DFT results

atomic F adsorbed on bare RuAl(110), coverage 1.00 per nm² | r2SCAN+rVV10 | shortest F(adsorbate)-Ru(surface) bond length: 2.41 Å | shortest F(adsorbate)-Al(surface) bond length: 1.76 Å
F adatom on Ru(0001) with 1 ML of fcc-site H, 0.99 adsorbates per nm² | r2SCAN+rVV10 (remark: at best metastable, as a reacted form is lower in r2SCAN+rVV10) | shortest F(adsorbate)-Ru(surface) bond length: 1.99 Å